DFT results

According to transition-state theory on r²SCAN+rVV10 (no better than guessing on published processes), the initial uptake of bis(ethylcyclopentadienyl)ruthenium after the inhibitor (dimethylamino)trimethylsilane (100 Pa; a full layer wherever it stays) on TiN(111), with a full layer of NH in the places of the next N versus methylated amorphous SiO2 (a model of SiOCH), with 2.8 Si-CH3 and 1.4 OH per nm² (at 10 Pa precursor) (remark: this method missed its lab check on sticking probabilities; first steps on ideal surfaces, not a film's selectivity; one patch of a glass that a learned potential made; the slab may have a lower form; this approach missed its lab check on selectivity; uptake on NH-covered TiN may be too low) has a log10 of the uptake rate on NH-covered TiN over that on SiOCH (150 °C) of -0.6, a log10 of the uptake rate on NH-covered TiN over that on SiOCH (250 °C) of -1.3 and a log10 of the uptake rate on NH-covered TiN over that on SiOCH (350 °C) of -1.5.